Calculated properties

With HSE06, we obtain for barium magnesium sulfide (BaMgS2) in Cmcm an average volume per atom of 26.2 Å³ per atom.